Simulation summary

Calculations on RbCaVI4Cl2 (#5) with PET-OMat-S (machine-learned potential) yield a VRH shear modulus G of 3.26 GPa, a polycrystalline Young's modulus (Hill) of 8.92 GPa, a highest Gamma-point phonon wavenumber of the calculated cell of 274.8 1/cm, a mixing enthalpy with respect to P312 RbCaVCl6 and P312 RbCaVI6 of 0.392 meV/atom, a νH of 0.367 and a speed of sound (longitudinal, polycrystalline) of 2.136 km/s.

With DFT-r2SCAN, we obtain for the W3Al8(100) surface (#12) (8.9 Å film) a γ_surf of 2.49 J m⁻².

Calculations on the Y5Bi4S(110) surface (#87) (20.4 Å film) with DFT-HSE06 yield a work function of 3.72 eV.

Calculations on the Cs2MgBr4(100) surface (#139) (5.4 Å film) with r2SCAN+SOC yield a calculated smallest direct gap of 4.700 eV.

With DFT-HSE06, we obtain for LaLuCr2CSi2 (Cmcm) a N(E) within ~0.4 eV of EF of 0.367 states/eV per atom and a mixing enthalpy with respect to I4/mmm La2Cr2CSi2 and I4/mmm Lu2Cr2CSi2 of 24.37 meV/atom.

Calculations on InGa5Al4P6Sb4 (Cm) with DFT-HSE06 yield a calculated E_gap of 0.40 eV.

Calculations on a neutral Ti-on-In antisite defect (Ti_In) in Ti4InSnC2 (#187) (32-atom cell, from the pure elements) with OFR2 (remark: doubtful: it includes the strain energy of another functional's geometry) yield a formation enthalpy of 1.35 eV.

With DFT-r2SCAN, we obtain for a (001) film of La5RuTe4 (about 10 Å thick (on the ordered crystal's own axes), with Fe for the outermost Ru) a N(E) within ~0.2 eV of EF of 0.612 states/eV per atom.

With AM05, we obtain for a (100)-oriented slab of Zn2InAl2 (about 10 Å thick (on the ordered crystal's own axes), with Tl for the outermost In) a work function of 4.03 eV.

Calculations on a neutral Au-on-Sc antisite defect (Au_Sc) (8-fold site) in Sc3Pt2Au (#123) (24-atom cell) with DFT-r2SCAN yield an average outward displacement of the defect's nearest neighbors of 0.109 Å and a maximum displacement of a host atom from its unrelaxed position of 0.223 Å.

Calculations on the Y3CoTe(010) surface (#11) (7.8 Å film) with DFT-r2SCAN yield a N(E) within ~0.2 eV of EF of 0.743 states/eV per atom.

Calculations on Li on the Ga site (Li_Ga) in MAX-phase Ti2GaC (1 in 8) with DFT-HSE06 yield a substitution energy of 2.13 eV.

Calculations on a neutral vacant S site (Va_S) (site 2 of 6) in Ti2Sn3S6Se4 (#156) (45-atom cell) with r2SCAN+D3(BJ) yield an average outward displacement of the defect's nearest neighbors of 0.383 Å and a maximum displacement of a host atom from its unrelaxed position of 0.397 Å.

Calculations on the Ti4Fe5Ga(110) surface (#123) (4.1 Å film) with PET-OMat-S (machine-learned potential) yield a γ_surf of 2.10 J m⁻².

With PET-OMat-S (machine-learned potential), we obtain for HfPdCuSi2 (I-4m2) a stiffness matrix element C44 of 66.85 GPa, a νH of 0.356, a speed of sound (longitudinal, polycrystalline) of 4.970 km/s, a polycrystalline transverse sound velocity of 2.352 km/s and a θD from the mean sound velocity of 319.4 K.

Calculations on BaCaAsF (P4/nmm) with DFT-r2SCAN yield a mean atomic volume of 26.8 Å³ per atom.

Calculations on ordered Ba0.5Sr0.5Bi2O4 (#8) with r2SCAN+rVV10 (remark: doubtful: it includes the strain energy of another functional's geometry) yield a mixing enthalpy with respect to C2/m SrBi2O4 and C2/m BaBi2O4 of 3.883 meV/atom.

Calculations on Y2Ni2Sn (#71) with DFT-PBEsol yield a formation energy of -0.62 eV/atom.

Calculations on Ru on the Ir site (Ru_Ir) (site 1 of 3) in ordered LaIr2In0.5Ga1.5 (#115) (12.5% Ru) with DFT-r2SCAN yield a cell parameter a of 4.356 Å, a cell parameter along the c axis of 10.37 Å, an average distance from the dopant site to its 4 nearest neighbors of 2.476 Å and a change in average atomic volume of 0.185 %.

Calculations on a neutral vacant O site (Va_O) (site 1 of 4) in Q-phase NaNbO3 (40-atom cell) with DFT-r2SCAN yield a maximum displacement of a host atom from its unrelaxed position of 0.283 Å.

Calculations on RhNi3 (#221) with DFT-HSE06 yield a N(E) within ~0.2 eV of EF of 0.428 states/eV per atom, a spin polarisation near the Fermi level of -60.25 % and a maximum local spin moment of 1.118 μB.

With DFT-r2SCAN, we obtain for Mg2Cd2AsSe2I (#1) a formation energy of -0.88 eV/atom.

With DFT-r2SCAN, we obtain for YAuSi (#189) a calculated E_gap of 0.00 eV.

With DFT-HSE06, we obtain for the ordered Zr0.75Ti0.25O2(100) surface (#65) (10.1 Å film) an ionisation energy of 8.15 eV.

With rVV10, we obtain for ordered Ta2.5Nb1.5N3 (#12) a N(E) within ~0.4 eV of EF of 0.350 states/eV per atom.

With DFT-PBEsol, we obtain for AgO (#131) a bulk modulus of 122 GPa.

With PBEsol+D3, we obtain for an isolated sheet of LaTlI a CBM depth below vacuum of 3.54 eV.

With r2SCAN+rVV10, we obtain for Sr8ZnAg (Cmmm) a mean atomic volume of 43.9 Å³ per atom.

With PET-MAD-S 1.6 (machine-learned potential), we obtain for the LiAs(010) surface (#14) (10.5 Å film) a γ_surf of 0.62 J m⁻².

Calculations on the Cu2HfS2Se(001) surface (#12) (13.3 Å film) with HSE12 yield a calculated E_gap of 1.91 eV.

With DFT-r2SCAN, we obtain for the Cd6S5Te(100) surface (#5) (18.9 Å film) a mean nearest-neighbour distance of 2.542 Å, a film thickness (nucleus to nucleus) of 17.27 Å and a shortest interatomic distance d_min of 2.463 Å.

With r2SCAN+SOC, we obtain for W on the Ta site (W_Ta) (site 4 of 5) in Ta7Mo (#47) (1 in 28) a N(E) within ~0.4 eV of EF of 1.099 states/eV per atom.